Calculated properties

With AMSET without the carriers' screening of phonons (r²SCAN's bands fitted to HSE06's, with spin-orbit coupling), we obtain for NaInSb2 [P21] a POP share of the total hole scattering rate at 600 K (pure crystal) of 90 %, an AMSET p-type PF_best/PF_worst at 600 K and the optimal doping for the best axis of 1.4, a p-type PF_max (AMSET, best axis, 600 K) of 20.7 μW/(cm K²), a hole conductivity σ$_{p}$ from AMSET (10¹⁹ holes/cm³, 600 K) of 35 S/cm and a hole mobility at p = 10¹⁹ cm⁻³ and 600 K (AMSET) of 22 cm² V⁻¹ s⁻¹.